Rh thermal ALD on Rh(100) with Rh(C₂H₄)₂(acac) as precursor and Al(CH₃)₃ as co-reactant, doses: 10 Pa for 2 s then 100 Pa for 10 s, with 5 s purges, acac: acetylacetonate by a mean-field microkinetic model on rev-vdW-DF2 (worse than guessing on published processes) (remark: this model missed its lab check; the model has no sink for the precursor's carbon, so any that stays limits growth; saturation is unsure, as dense layers rebuild the surface; no growth of Rh, with solid C favoured; that may be false, as this functional puts deposition too far uphill) => net Rh GPC at 100 °C 0.00 atoms/nm², net Rh GPC at 200 °C 0.00 atoms/nm², net Rh GPC at 300 °C 0.00 atoms/nm², net Rh GPC at 400 °C 0.00 atoms/nm²